Simulation summary

Crystal & Space group & System & Functional & Remark & Gallium-69 contact hyperfine constant [MHz] & b(⁶⁹Ga) (axial hf term, A∥ = a + 2b) [MHz] \\
\hline
wurtzite GaN & P63mc & Li on Ga's site next to Mn on Ga's site, charge +1, spin 1/2, about Cs symmetry, nucleus: Ga with 4 N at 1.92 to 2.03 Å, 3.2 Å from the atom with the most spin, mean of 2 alike & r2SCAN on HSE06 geometries & the ground state is unsure; may not be the lowest state of this charge; may be spin-contaminated; the isotropic part lacks core polarization; in a test radical the isotropic part was over 25% off the all-electron value & 57.0 & 4.50 \\